Computed values

[HSE06 ΔSCF on r²SCAN+rVV10 geometries] monoclinic HfO2(-111) hydroxylated to 2.3 bridged and 2.3 terminal OH groups/nm², surface Hf atom (bonded to 6 O, and to O of the adsorbate; 1.8 Å below the adsorbate-free surface's top heavy atom) beside intact adsorbed BuOH, coverage 0.76 × 10¹⁴ cm⁻² (remark: its lab check passed, but had no case like this; its calibration, in a metal, may not carry over; less sure for a transition metal in a compound): core-level Hf 4f7/2 binding energy (from the vacuum level of the adsorbate-free surface, calibrated to one measured line) = 21.47 eV